Relaxed structures from a DFT study of interstitial C near the interface of nitrided SiO2 on the polar faces of 4H-SiC

They can include metastable forms and reference structures, such as a clean host or a free molecule. Learned potentials proposed many of the starting structures, and made any amorphous part.

A periodic cell (C84H3N13O62Si122, charge +1, net moment 1 μB), relaxed in r2SCAN:
284
Lattice="11.0972 0 0 -0.4268 11.089 0 -0.4669 -0.38 26.8402" pbc="T T T"
C 7.977 0.715 0.541
C 2.017 2.073 0.71
C 3.276 7.302 0.688
C 0.199 7.961 0.679
C 10.12 2.953 0.792
C 6.332 6.529 0.75
N 4.995 1.393 0.921
C 1.205 5.072 0.862
N 8.365 8.8 0.885
N 5.395 9.582 0.864
N 2.439 10.265 0.939
N 10.534 10.985 0.896
N 7.085 3.623 0.97
N 4.183 4.299 0.972
N 9.24 5.838 1.005
Si 7.094 10.022 1.247
Si 9.719 1.15 1.303
Si 6.671 1.917 1.343
Si 5.017 7.867 1.27
Si 1.983 8.565 1.323
Si 10.037 9.303 1.288
Si 1.566 0.34 1.355
Si 3.747 2.603 1.356
Si 0.754 3.345 1.42
Si 8.768 4.15 1.424
Si 5.832 4.792 1.431
Si 2.934 5.529 1.421
Si 8.039 7.09 1.398
Si 4.128 10.774 1.354
Si -0.168 6.264 1.46
C 1.566 0.395 3.249
C 9.673 1.15 3.212
C 6.699 1.873 3.24
C 4.982 7.788 3.192
C 1.981 8.513 3.226
C 10.115 9.255 3.209
C 7.119 10.044 3.181
C 4.13 10.75 3.245
C 3.7 2.607 3.257
C 0.735 3.349 3.292
C 8.822 4.103 3.296
C 5.845 4.843 3.302
C 2.87 5.579 3.292
C -0.13 6.302 3.315
C 7.97 7.072 3.277
Si 6.688 8.313 3.848
Si 8.827 10.504 3.838
Si 6.265 0.156 3.867
Si 3.275 0.886 3.885
Si 0.289 1.621 3.881
Si 8.396 2.369 3.882
Si 5.412 3.104 3.893
Si 2.442 3.844 3.909
Si 10.537 4.576 3.917
Si 7.547 5.343 3.915
Si 4.57 6.079 3.897
Si 1.58 6.802 3.9
Si 9.681 7.553 3.898
Si 3.699 9.022 3.851
Si 0.712 9.757 3.867
C 6.264 0.155 5.773
C 3.277 0.891 5.786
C 0.288 1.627 5.781
C 8.4 2.368 5.782
C 5.414 3.109 5.789
C 2.433 3.851 5.8
C 10.538 4.585 5.805
C 7.547 5.338 5.802
C 4.564 6.08 5.791
C 1.576 6.809 5.796
C 9.68 7.553 5.792
C 6.683 8.3 5.762
C 3.7 9.022 5.764
C 0.717 9.759 5.773
C 8.825 10.501 5.752
Si 1.571 0.395 6.398
Si 9.678 1.132 6.391
Si 6.693 1.875 6.401
Si 3.708 2.616 6.411
Si 0.724 3.353 6.408
Si 8.824 4.097 6.402
Si 5.837 4.841 6.406
Si 2.859 5.58 6.412
Si -0.135 6.319 6.405
Si 7.966 7.068 6.401
Si 4.982 7.802 6.401
Si 1.998 8.533 6.406
Si 10.106 9.278 6.396
Si 7.116 10.017 6.39
Si 4.13 10.746 6.396
C 1.574 0.398 8.295
C 9.68 1.134 8.284
C 6.691 1.88 8.295
C 3.707 2.62 8.306
C 0.723 3.357 8.302
C 8.82 4.102 8.29
C 5.832 4.841 8.299
C 2.856 5.579 8.305
C -0.138 6.323 8.298
C 7.966 7.067 8.299
C 4.978 7.798 8.298
C 1.996 8.535 8.309
C 10.107 9.283 8.295
C 7.115 10.016 8.29
C 4.128 10.746 8.299
Si -0.129 -0.084 8.926
Si 7.973 0.65 8.919
Si 4.983 1.383 8.923
Si 2.004 2.115 8.922
Si 10.099 2.862 8.89
Si 7.111 3.61 8.91
Si 4.131 4.347 8.937
Si 1.148 5.095 8.913
Si 9.25 5.831 8.908
Si 6.256 6.568 8.924
Si 3.275 7.301 8.941
Si 0.283 8.05 8.924
Si 8.399 8.796 8.92
Si 5.408 9.515 8.928
Si 2.421 10.258 8.939
C -0.122 -0.074 10.834
C 7.975 0.656 10.822
C 4.981 1.383 10.819
C 2.006 2.114 10.828
C 10.097 2.867 10.773
C 7.108 3.615 10.809
C 4.133 4.35 10.848
C 1.144 5.103 10.813
C 9.25 5.832 10.815
C 6.258 6.567 10.825
C 0.271 8.058 10.838
C 8.4 8.805 10.819
C 5.403 9.505 10.834
C 3.266 7.293 10.853
C 2.416 10.252 10.852
Si 0.713 3.359 11.341
Si 9.692 1.153 11.433
Si 6.685 1.889 11.427
Si 8.819 4.092 11.373
Si -0.14 6.334 11.421
Si 7.964 7.081 11.416
Si 7.105 10.022 11.442
Si 4.133 10.745 11.449
Si 1.579 0.397 11.503
Si 3.712 2.619 11.454
Si 5.844 4.849 11.462
Si 2.848 5.57 11.484
Si 4.974 7.777 11.48
Si 1.979 8.522 11.471
Si 10.099 9.309 11.46
C 0.696 3.373 13.2
C 9.703 1.175 13.327
C 6.684 1.907 13.299
C 3.719 2.623 13.343
C 8.822 4.092 13.31
C 7.968 7.094 13.283
C 7.094 10.031 13.333
C 4.133 10.733 13.338
C 5.879 4.859 13.38
C 2.838 5.539 13.418
C -0.158 6.346 13.399
C 4.957 7.752 13.408
C 1.958 8.499 13.356
C 10.093 9.345 13.372
C 1.591 0.403 13.465
Si 10.532 4.593 13.623
Si 6.249 0.182 13.944
Si 8.394 2.368 13.915
Si 2.376 3.794 13.943
Si 7.602 5.384 13.905
Si 9.626 7.646 13.941
Si 3.674 9.01 13.921
Si 8.778 10.567 13.941
Si 3.334 0.9 13.999
Si 0.309 1.705 13.994
Si 5.433 3.147 13.987
Si 6.675 8.298 13.968
Si 4.554 6.005 14.06
Si 1.575 6.761 14.068
Si 0.706 9.743 14.062
H 6.697 8.281 15.448
O 7.943 5.457 15.508
O 3.474 8.973 15.543
O 3.666 0.958 15.615
O 8.399 2.221 15.553
C 1.719 3.248 15.618
O 8.559 10.763 15.578
N 6.314 0.435 15.684
N 5.372 3.123 15.742
O 4.549 5.698 15.693
N 9.482 7.78 15.651
C 0.792 2.31 15.754
N 1.643 6.809 15.832
N 0.716 9.428 15.807
Si 7.93 0.781 16.198
Si 5.064 1.481 16.294
Si 2.125 8.456 16.283
Si 9.014 6.292 16.393
O 10.412 5.402 16.535
H 0.511 1.856 16.703
Si 5.016 4.513 16.738
Si -0.635 8.761 16.695
Si 0.629 6.221 17.138
O 6.149 5.189 17.687
O 0 7.629 17.682
O 7.934 0.9 17.772
O 8.31 6.682 17.76
O 2.561 8.439 17.807
O 9.76 9.666 17.834
O 4.918 1.534 17.906
O 3.941 3.951 17.851
Si 6.924 6.339 18.516
O 1.145 5.63 18.576
O 6.051 7.699 18.645
O 0.33 0.61 18.793
Si 4.01 2.601 18.764
O 2.533 1.982 18.965
Si 10.03 10.459 19.218
Si 7.639 0.401 19.279
O 6.053 10.348 19.304
Si 2.492 8.842 19.358
O 2.126 10.415 19.416
Si 1.752 0.727 19.578
Si 5.581 8.834 19.711
O 9.031 -0.215 19.78
O 7.442 5.802 19.937
O 3.989 8.725 19.936
Si 0.687 6.359 20.009
O 7.418 1.743 20.141
O 10.147 6.208 20.104
O 1.444 7.817 20.062
O 4.638 2.817 20.223
O -0.364 9.796 20.554
Si 8.814 5.517 20.757
O 8.939 3.891 20.869
O 6.253 8.447 21.12
O 1.403 0.866 21.165
Si 7.927 2.712 21.352
O 1.199 5.646 21.376
Si 5.135 2.623 21.749
Si 0.21 10.667 21.829
O 6.557 3.389 21.913
O 5.44 1.076 22.145
O 7.591 10.434 22.146
O 8.577 6.145 22.215
O 8.661 1.836 22.501
Si 6.606 9.208 22.487
O 10.522 0.028 22.77
O 3.989 3.124 22.753
O 1.269 9.905 22.789
Si 8.969 0.324 23
Si 1.295 5.782 22.984
O 5.3 9.805 23.221
O 2.346 6.926 23.431
O 7.335 8.17 23.442
Si 5.276 0.234 23.52
O 1.833 4.375 23.538
Si 7.728 6.617 23.487
O 6.395 5.713 23.66
O -0.097 6.129 23.72
O 3.716 0.228 23.86
Si 3.185 3.667 24.036
Si 2.034 10.361 24.153
O 8.619 0.009 24.567
O 4.585 7.324 24.692
O 6.136 0.859 24.766
O 4.198 4.687 24.779
Si 5.294 5.869 24.823
O 8.635 6.544 24.802
Si 2.986 7.527 24.781
O 2.565 9.062 24.929
O 1.501 0.138 25.116
O 2.645 2.54 25.066
Si 10.125 6.059 25.082
O -0.062 2.164 25.201
O 8.262 2.37 25.34
Si 7.595 0.867 25.502
O 9.976 4.477 25.454
Si 1.417 1.66 25.67
Si 9.726 2.919 25.81
O 2.518 6.705 26.112
O -0.292 7.153 26.111
O 6.129 5.873 26.203
H 0.783 4.697 26.612

A periodic cell (C84H3N13O62Si122, charge -1, net moment 1 μB), relaxed in r2SCAN:
284
Lattice="11.0972 0 0 -0.4268 11.089 0 -0.4669 -0.38 26.8402" pbc="T T T"
C 7.984 0.732 0.552
C 2.026 2.09 0.718
C 6.335 6.543 0.744
C 3.283 7.311 0.678
C 0.203 7.973 0.671
C 10.128 2.968 0.803
N 5.002 1.409 0.929
C 1.213 5.086 0.869
N 8.37 8.816 0.887
N 5.402 9.597 0.868
N 2.447 10.281 0.944
N 10.541 11.001 0.902
N 7.092 3.637 0.975
N 4.19 4.314 0.975
N 9.245 5.851 1.005
Si 9.726 1.165 1.317
Si 5.022 7.881 1.274
Si 1.99 8.578 1.321
Si 10.043 9.317 1.294
Si 7.1 10.038 1.26
Si 1.574 0.356 1.366
Si 6.678 1.933 1.358
Si 3.754 2.619 1.369
Si 0.762 3.361 1.433
Si 8.774 4.164 1.436
Si 5.839 4.807 1.437
Si 2.941 5.544 1.429
Si 8.043 7.103 1.401
Si 4.135 10.789 1.366
Si -0.163 6.278 1.463
C 9.68 1.165 3.22
C 6.706 1.889 3.248
C 4.988 7.803 3.194
C 1.987 8.527 3.223
C 10.121 9.269 3.211
C 7.125 10.061 3.188
C 1.573 0.411 3.254
C 3.708 2.623 3.264
C 0.741 3.365 3.299
C 8.828 4.118 3.303
C 5.852 4.86 3.304
C 2.877 5.595 3.296
C -0.124 6.319 3.316
C 7.975 7.087 3.277
C 4.137 10.766 3.252
Si 6.272 0.172 3.884
Si 3.281 0.902 3.899
Si 0.295 1.637 3.896
Si 8.403 2.385 3.899
Si 5.42 3.122 3.906
Si 2.448 3.861 3.922
Si 10.543 4.593 3.93
Si 7.553 5.359 3.927
Si 4.577 6.095 3.909
Si 1.586 6.819 3.911
Si 9.686 7.569 3.909
Si 6.695 8.329 3.861
Si 3.704 9.037 3.864
Si 0.718 9.771 3.877
Si 8.834 10.52 3.853
C 6.269 0.171 5.783
C 3.282 0.907 5.792
C 0.294 1.643 5.787
C 8.406 2.385 5.792
C 5.423 3.127 5.794
C 2.44 3.868 5.804
C 10.544 4.603 5.809
C 7.555 5.356 5.808
C 4.573 6.097 5.795
C 1.581 6.826 5.8
C 9.685 7.571 5.796
C 6.691 8.316 5.768
C 3.704 9.038 5.771
C 0.721 9.774 5.776
C 8.832 10.517 5.761
Si 1.574 0.409 6.413
Si 9.685 1.148 6.412
Si 6.699 1.893 6.423
Si 3.716 2.633 6.424
Si 0.73 3.37 6.426
Si 8.831 4.116 6.422
Si 5.846 4.859 6.425
Si 2.866 5.598 6.426
Si -0.132 6.337 6.423
Si 7.974 7.084 6.423
Si 4.989 7.82 6.417
Si 2 8.55 6.426
Si 10.113 9.294 6.419
Si 7.123 10.033 6.41
Si 4.134 10.764 6.418
C 1.574 0.411 8.295
C 9.686 1.149 8.295
C 6.696 1.899 8.308
C 3.716 2.639 8.301
C 0.73 3.374 8.305
C 8.827 4.121 8.296
C 5.842 4.859 8.306
C 2.865 5.599 8.303
C -0.136 6.342 8.299
C 7.976 7.083 8.312
C 4.988 7.818 8.303
C 1.996 8.554 8.319
C 10.113 9.299 8.31
C 7.121 10.033 8.301
C 4.13 10.767 8.312
Si 7.978 0.669 8.943
Si 4.985 1.408 8.95
Si 2.017 2.126 8.93
Si 10.102 2.881 8.914
Si 7.124 3.629 8.941
Si 1.152 5.12 8.924
Si 9.261 5.843 8.945
Si 6.265 6.586 8.945
Si 8.406 8.812 8.948
Si -0.124 -0.068 8.956
Si 4.138 4.362 8.95
Si 3.282 7.324 8.953
Si 0.284 8.058 8.963
Si 5.412 9.536 8.95
Si 2.419 10.28 8.964
C 7.976 0.677 10.833
C 4.976 1.415 10.841
C 2.024 2.119 10.804
C 10.104 2.885 10.778
C 7.128 3.635 10.826
C 4.143 4.367 10.842
C 1.156 5.13 10.791
C 9.261 5.842 10.838
C 6.267 6.587 10.835
C 3.276 7.325 10.842
C 8.406 8.821 10.838
C 5.405 9.532 10.846
C -0.121 -0.059 10.859
C 0.27 8.053 10.867
C 2.408 10.281 10.868
Si 0.742 3.379 11.316
Si 6.686 1.915 11.448
Si 7.981 7.089 11.446
Si 1.571 0.435 11.548
Si 9.694 1.18 11.462
Si 3.693 2.655 11.499
Si 8.846 4.11 11.456
Si 5.854 4.861 11.477
Si 2.857 5.594 11.47
Si -0.133 6.309 11.516
Si 4.979 7.798 11.494
Si 1.978 8.545 11.484
Si 10.111 9.316 11.501
Si 7.112 10.043 11.464
Si 4.125 10.775 11.469
C 0.772 3.377 13.078
C 9.69 1.201 13.344
C 6.667 1.923 13.311
C 2.869 5.592 13.344
C 7.986 7.101 13.303
C 1.964 8.538 13.346
C 7.1 10.052 13.347
C 3.68 2.683 13.408
C 8.85 4.098 13.355
C 5.884 4.873 13.381
C 4.969 7.78 13.41
C 10.101 9.343 13.409
C 4.115 10.771 13.35
C 1.56 0.45 13.548
C -0.141 6.283 13.457
Si 6.236 0.199 13.945
Si 8.378 2.398 13.936
Si 7.62 5.378 13.924
Si 3.672 9.036 13.925
Si 3.305 0.948 14.027
Si 0.274 1.851 14.005
Si 5.415 3.168 13.998
Si 2.286 3.934 14.008
Si 10.636 4.415 13.991
Si 4.551 6.022 14.042
Si 1.599 6.776 14.033
Si 9.668 7.609 13.979
Si 6.692 8.31 13.977
Si 8.793 10.582 13.97
Si 0.714 9.755 14.113
C 0.124 3.13 15.48
O 7.832 5.512 15.541
H 6.699 8.306 15.457
O 3.494 9.01 15.54
O 3.616 1.006 15.649
O 8.334 2.218 15.575
O 8.54 10.768 15.605
N 6.278 0.425 15.69
C 1.252 4.115 15.656
O 4.546 5.688 15.679
N 1.775 6.801 15.749
N 9.48 7.765 15.681
N 5.376 3.123 15.759
N 0.755 9.376 15.841
Si 7.896 0.772 16.198
Si 5.044 1.486 16.294
H 10.596 2.969 16.35
Si 2.171 8.391 16.282
Si 8.947 6.309 16.429
O 10.239 5.351 16.591
Si 4.981 4.507 16.732
Si -0.499 8.556 16.739
Si 0.787 5.755 16.872
O 0.196 7.352 17.555
O 6.08 5.177 17.729
O 7.895 0.87 17.78
O 3.895 3.92 17.835
O 8.193 6.772 17.761
O 2.71 8.397 17.788
O 4.9 1.517 17.911
O 9.934 9.427 17.937
O 1.178 5.399 18.511
Si 6.849 6.346 18.528
Si 3.952 2.567 18.734
O 5.919 7.662 18.715
O 0.21 0.574 18.867
O 2.48 1.924 18.922
Si 10.015 10.331 19.25
Si 7.609 0.309 19.258
Si 2.452 8.787 19.309
O 2.007 10.347 19.333
O 5.954 10.332 19.305
Si 1.687 0.68 19.538
Si 5.482 8.829 19.749
O 8.519 10.641 19.703
Si 0.673 6.259 19.823
O 7.407 5.788 19.936
O 10.125 6.127 20.001
O 1.393 7.742 19.951
O 3.898 8.751 20.039
O 7.456 1.634 20.169
O 4.569 2.757 20.214
O -0.404 9.762 20.648
Si 8.806 5.477 20.693
O 8.911 3.846 20.823
O 6.207 8.48 21.147
O 1.437 0.826 21.152
Si 7.916 2.67 21.329
O 1.155 5.644 21.297
Si 5.11 2.576 21.718
O 6.531 3.345 21.858
Si 0.216 10.671 21.854
O 5.428 1.037 22.149
O 8.6 6.089 22.178
O 7.642 10.425 22.168
O 8.644 1.847 22.529
Si 6.636 9.211 22.5
O 10.552 0.094 22.807
O 3.995 3.084 22.755
O 1.266 9.911 22.829
Si 1.286 5.785 22.892
Si 8.988 0.343 23.022
O 5.37 9.814 23.302
Si 7.756 6.582 23.443
O 2.337 6.921 23.395
O 7.381 8.14 23.406
Si 5.297 0.234 23.547
O 1.846 4.383 23.464
O 6.409 5.699 23.647
O -0.079 6.122 23.698
O 3.742 0.203 23.908
Si 3.178 3.674 24.003
Si 2.043 10.353 24.183
O 8.625 0.026 24.588
O 4.578 7.316 24.647
O 4.199 4.688 24.748
O 6.145 0.903 24.779
Si 5.3 5.869 24.8
O 8.652 6.511 24.77
Si 2.976 7.504 24.753
O 2.553 9.035 24.943
O 1.523 0.143 25.149
O 2.626 2.568 25.053
Si 10.151 6.059 25.06
O -0.063 2.155 25.213
O 8.271 2.393 25.354
Si 7.603 0.892 25.517
O 10.013 4.482 25.461
Si 1.423 1.671 25.681
Si 9.739 2.93 25.823
O 2.537 6.686 26.102
O -0.291 7.165 26.098
O 6.117 5.887 26.192
H 0.793 4.709 26.62

A periodic cell (C84H3N13O62Si122, charge -1, net moment 1 μB), relaxed in r2SCAN:
284
Lattice="11.0972 0 0 -0.4268 11.089 0 -0.4669 -0.38 26.8402" pbc="T T T"
C 7.984 0.732 0.55
C 2.025 2.091 0.72
C 6.336 6.544 0.747
C 3.281 7.313 0.684
C 0.202 7.975 0.677
C 10.127 2.969 0.804
N 5.001 1.411 0.929
C 1.211 5.087 0.871
N 8.369 8.817 0.89
N 5.401 9.599 0.869
N 2.445 10.283 0.947
N 10.54 11.002 0.904
N 7.091 3.639 0.976
N 4.189 4.315 0.978
N 9.244 5.853 1.008
Si 9.726 1.167 1.318
Si 5.021 7.883 1.276
Si 1.989 8.581 1.324
Si 10.041 9.319 1.298
Si 7.099 10.04 1.26
Si 1.573 0.357 1.369
Si 6.678 1.934 1.357
Si 3.753 2.621 1.371
Si 0.761 3.363 1.434
Si 8.774 4.166 1.437
Si 5.838 4.809 1.44
Si 2.939 5.545 1.432
Si 8.043 7.105 1.404
Si 4.134 10.791 1.367
Si -0.164 6.28 1.466
C 9.678 1.168 3.221
C 6.704 1.891 3.249
C 4.987 7.806 3.195
C 1.986 8.53 3.226
C 10.12 9.273 3.214
C 7.123 10.063 3.188
C 1.572 0.414 3.257
C 3.706 2.625 3.266
C 0.74 3.367 3.301
C 8.826 4.121 3.304
C 5.85 4.862 3.307
C 2.876 5.596 3.299
C -0.126 6.321 3.318
C 7.974 7.089 3.279
C 4.136 10.769 3.253
Si 6.27 0.174 3.884
Si 3.28 0.904 3.902
Si 0.294 1.639 3.898
Si 8.401 2.387 3.9
Si 5.418 3.123 3.909
Si 2.446 3.863 3.925
Si 10.542 4.595 3.932
Si 7.552 5.361 3.929
Si 4.575 6.097 3.91
Si 1.584 6.821 3.912
Si 9.685 7.572 3.911
Si 6.693 8.332 3.861
Si 3.704 9.04 3.864
Si 0.716 9.774 3.879
Si 8.831 10.523 3.854
C 6.267 0.174 5.783
C 3.28 0.91 5.796
C 0.291 1.646 5.79
C 8.404 2.387 5.793
C 5.419 3.128 5.798
C 2.437 3.87 5.807
C 10.543 4.605 5.811
C 7.552 5.359 5.808
C 4.569 6.101 5.796
C 1.58 6.829 5.8
C 9.683 7.574 5.797
C 6.688 8.321 5.767
C 3.704 9.043 5.769
C 0.72 9.779 5.778
C 8.828 10.522 5.761
Si 1.572 0.414 6.42
Si 9.682 1.152 6.415
Si 6.696 1.894 6.425
Si 3.712 2.635 6.431
Si 0.727 3.372 6.429
Si 8.829 4.117 6.423
Si 5.842 4.862 6.424
Si 2.863 5.601 6.428
Si -0.132 6.34 6.423
Si 7.971 7.089 6.42
Si 4.987 7.823 6.417
Si 2.002 8.555 6.422
Si 10.109 9.3 6.416
Si 7.121 10.037 6.412
Si 4.133 10.767 6.419
C 1.573 0.418 8.305
C 9.684 1.154 8.299
C 6.692 1.899 8.309
C 3.71 2.64 8.311
C 0.726 3.375 8.308
C 8.824 4.122 8.296
C 5.836 4.863 8.303
C 2.86 5.601 8.306
C -0.136 6.347 8.299
C 7.97 7.09 8.305
C 4.985 7.822 8.304
C 2 8.56 8.311
C 10.108 9.308 8.303
C 7.119 10.039 8.305
C 4.131 10.77 8.314
Si 2.008 2.134 8.95
Si 10.102 2.884 8.92
Si 7.114 3.631 8.932
Si 1.149 5.116 8.93
Si 9.253 5.85 8.932
Si 6.261 6.589 8.942
Si 0.285 8.075 8.942
Si 8.404 8.816 8.946
Si -0.127 -0.063 8.96
Si 7.979 0.674 8.951
Si 4.982 1.409 8.956
Si 4.134 4.365 8.953
Si 3.279 7.325 8.952
Si 5.412 9.539 8.953
Si 2.421 10.284 8.964
C 7.982 0.683 10.847
C 4.973 1.414 10.85
C 2.007 2.13 10.835
C 10.098 2.889 10.787
C 7.11 3.637 10.808
C 4.135 4.366 10.846
C 1.147 5.124 10.802
C 9.251 5.854 10.815
C 6.261 6.588 10.832
C 3.272 7.322 10.844
C 0.274 8.085 10.826
C 8.406 8.825 10.839
C 5.407 9.533 10.85
C -0.121 -0.053 10.865
C 2.416 10.284 10.867
Si 0.715 3.384 11.377
Si 8.826 4.118 11.423
Si 7.975 7.093 11.441
Si 9.704 1.188 11.485
Si 6.686 1.92 11.451
Si 3.687 2.655 11.508
Si 5.845 4.863 11.473
Si 2.848 5.589 11.475
Si -0.137 6.351 11.451
Si 4.976 7.797 11.493
Si 1.977 8.549 11.474
Si 10.111 9.322 11.499
Si 7.114 10.046 11.47
Si 4.129 10.773 11.477
Si 1.575 0.427 11.553
C 0.705 3.394 13.177
C 6.676 1.93 13.316
C 8.807 4.112 13.295
C -0.14 6.384 13.326
C 7.977 7.101 13.303
C 1.968 8.534 13.339
C 9.721 1.21 13.382
C 3.669 2.676 13.416
C 5.867 4.874 13.38
C 2.849 5.575 13.355
C 4.968 7.773 13.408
C 10.099 9.351 13.417
C 7.107 10.054 13.354
C 4.129 10.761 13.362
C 1.582 0.426 13.535
Si 10.545 4.616 13.821
Si 8.395 2.414 13.934
Si 7.6 5.378 13.918
Si 3.673 9.022 13.929
Si 6.25 0.202 13.952
Si 3.32 0.933 14.034
Si 5.411 3.169 14.001
Si 2.273 3.913 14.046
Si 4.536 6.018 14.046
Si 1.58 6.776 14.006
Si 9.663 7.617 13.961
Si 6.69 8.309 13.979
Si 8.8 10.589 13.981
Si 0.349 1.803 14.082
Si 0.72 9.735 14.121
O 7.866 5.448 15.531
H 6.705 8.299 15.459
O 3.483 8.928 15.54
O 8.379 2.241 15.577
O 8.555 10.772 15.618
N 6.308 0.441 15.694
O 3.644 0.982 15.652
O 4.537 5.685 15.684
N 1.72 6.71 15.73
N 9.537 7.66 15.673
C 0.628 2.716 15.816
N 5.377 3.124 15.76
C 1.34 3.893 15.808
N 0.763 9.316 15.845
Si 7.924 0.796 16.202
Si 5.062 1.486 16.299
Si 2.159 8.298 16.279
Si 8.999 6.205 16.433
H -0.003 2.472 16.67
Si 4.982 4.505 16.737
O 10.261 5.23 16.72
Si -0.483 8.483 16.747
Si 0.795 5.659 16.94
O 0.219 7.295 17.583
O 6.082 5.174 17.73
O 8.222 6.721 17.738
O 7.92 0.897 17.784
O 3.896 3.914 17.837
O 2.719 8.29 17.781
O 4.921 1.52 17.915
O 9.936 9.369 17.93
Si 6.875 6.339 18.514
O 1.214 5.361 18.574
Si 3.954 2.558 18.732
O 5.964 7.672 18.687
O 0.224 0.527 18.839
O 2.493 1.89 18.903
Si 10.024 10.29 19.233
Si 7.627 0.31 19.251
Si 2.473 8.744 19.288
O 2.021 10.303 19.273
O 5.968 10.336 19.284
Si 1.705 0.634 19.504
Si 5.51 8.828 19.724
O 8.531 10.622 19.683
O 7.419 5.794 19.934
Si 0.688 6.246 19.857
O 10.138 6.127 20.021
O 1.419 7.724 19.975
O 3.926 8.736 20.008
O 7.471 1.623 20.177
O 4.559 2.756 20.216
O -0.4 9.731 20.638
Si 8.813 5.476 20.697
O 8.914 3.845 20.823
O 1.465 0.778 21.12
O 6.229 8.483 21.126
Si 7.92 2.669 21.331
O 1.16 5.63 21.328
Si 5.107 2.579 21.718
Si 0.222 10.647 21.838
O 6.531 3.345 21.851
O 5.424 1.04 22.147
O 8.601 6.08 22.185
O 7.647 10.431 22.161
O 8.646 1.853 22.537
Si 6.644 9.213 22.483
O 10.559 0.099 22.778
O 3.995 3.093 22.758
O 1.26 9.896 22.835
Si 1.289 5.782 22.919
Si 8.998 0.345 23.015
O 5.369 9.808 23.278
Si 7.757 6.585 23.444
O 2.343 6.919 23.407
O 7.384 8.143 23.395
Si 5.297 0.226 23.539
O 1.844 4.382 23.5
O 6.408 5.704 23.649
O -0.08 6.128 23.713
O 3.742 0.194 23.902
Si 3.185 3.672 24.016
Si 2.04 10.349 24.183
O 8.64 0.025 24.584
O 4.581 7.318 24.663
O 6.152 0.886 24.772
O 4.207 4.687 24.759
Si 5.303 5.871 24.807
O 8.648 6.52 24.774
Si 2.979 7.506 24.764
O 2.552 9.036 24.952
O 1.522 0.143 25.146
O 2.639 2.558 25.061
Si 10.144 6.062 25.07
O -0.057 2.162 25.214
O 8.273 2.389 25.354
Si 7.609 0.884 25.512
O 10.003 4.484 25.465
Si 1.426 1.671 25.683
Si 9.739 2.93 25.823
O 2.534 6.686 26.109
O -0.295 7.168 26.106
O 6.125 5.888 26.197
H 0.792 4.711 26.621
